First-principles data

Ru (ruthenium) (P6_3/mmc), substitutional Si-Si pair on Ru sites, 96-site supercell, pair separation 3.82 Å, lattice-site separation 3.79 Å, 4 common host neighbors by PBEsol on rescaled r²SCAN geometries (remark: the same calculation in r2SCAN missed its lab check on indium's pairs in Cu and Ag; the interaction reaches far, so further shells and periodic images may matter) => binding energy (positive for attraction) -0.001 eV
Cu (copper) (Fm-3m), interstitial H paired with Zn substituting for Cu, 108-site supercell, pair separation 2.03 Å, 4 common host neighbors, H coordinated by 5 Cu by PBEsol on rescaled r²SCAN geometries (remark: not checked against measurements) => binding energy (positive for attraction) -0.136 eV
Ir (iridium) (Fm-3m), interstitial H paired with Mn substituting for Ir, supercell size: 108 sites by RPBE on rescaled r²SCAN geometries (remark: not checked against measurements) => maximum binding energy among the configurations examined (attraction positive) 0.146 eV
individual Y atom on a free-standing 1H-MoSe2 monolayer in which O occupies one Se site of the upper Se plane by r²SCAN+rVV10 (remark: this method missed its lab check) => adsorption energy at the most stable site, relative to the isolated atom (positive = bound) 3.66 eV, ΔE_TS for atom permeation, referenced to the gas-phase atom -0.93 eV, energy change on moving one Y atom from the bulk to its most stable site 0.67 eV, relative energy of the pass-through transition state (zero: Y atom in its bulk) 3.40 eV, most favourable site energy, adatom on the perfect sheet taken as zero -1.50 eV, energy change from an adatom on the pristine sheet to the transition state for crossing the sheet 1.23 eV
one F atom on free-standing graphene with a single C vacancy whose 3 rim atoms are replaced by N by HSE06-D3(BJ) on r²SCAN+rVV10 geometries (remark: barely checked against measurements) => E_b (most stable site, vs. free atom, positive when bound) 2.41 eV, ΔE relative to ½ F2, deepest site -1.65 eV, energy of the most stable site referenced to the pristine-sheet adatom -1.17 eV
Al (aluminum) (Fm-3m), interstitial B paired with Ti substituting for Al, 108-site supercell, pair separation 3.18 Å, 3 common host neighbors, B coordinated by 6 Al by RPBE on rescaled r²SCAN geometries (remark: not checked against measurements; the interaction reaches far, so further shells and periodic images may matter) => binding energy (positive for attraction) -0.206 eV
Rh (rhodium) (Fm-3m), H_i-N_i defect pair, 108-site cell, pair separation 2.80 Å, 2 common host neighbours, H with 6 and N with 6 Rh neighbours by PBEsol on rescaled r²SCAN geometries (remark: not checked against measurements) => binding energy (positive for attraction) -0.036 eV
Mo (molybdenum) (Im-3m), Ti-Cl complex formed by replacing two Mo atoms with one Ti and one Cl, supercell size: 108 sites by RPBE on rescaled r²SCAN geometries (remark: the same calculation in r2SCAN missed its lab check on indium's pairs in Cu and Ag) => maximum binding energy among the configurations examined (attraction positive) 0.176 eV